DFT results

half-Heusler NbIrSn, (001) plane strained biaxially by +1.6% | DFT-HSE06 | theoretical band gap E_g 1.22 eV